Calculated properties

Calculations on an Al atom (bonded to 2 C, and to F of the surface) of intact adsorbed AlMe3 on amorphous Al2O3 with 7.2 F per nm² (coverage 0.90 per nm²) with PBEsol ΔSCF on r²SCAN+rVV10 geometries (remark: its lab check passed, but had no case like this; one small patch, and a learned potential made the glass; the surface is metastable, as it has a lower form; partly dissociated, with a bond stretched by over 18%; at best metastable, as a reacted form is lower; a bond of the surface opens) yield an Al 2p3/2 BE shift from the substrate signal of -0.41 eV.
With r²SCAN ΔSCF on r²SCAN+rVV10 geometries, we obtain for a surface Al atom (bonded to 3 N, and to F of the adsorbate; 0.1 Å above the adsorbate-free surface's top heavy atom; Al-N 1.84 to 1.91 Å, Al-adsorbate F 1.71 Å; one of 2 alike) beside reacted WF6 (split into F4W (on Al and N) and 2 × F (on Al)) on pristine AlN (10-10) facet (surface coverage 1.08 nm⁻²) (remark: its lab check passed, but had no case like this; other products may be lower) an Al 2p3/2 BE shift from the substrate signal of 0.98 eV, an initial-state contribution to the Al 2p3/2 core-level shift relative to the substrate peak of 0.58 eV and a final-state relaxation term in BE(Al 2p3/2) − BE(substrate Al 2p3/2) of 0.40 eV.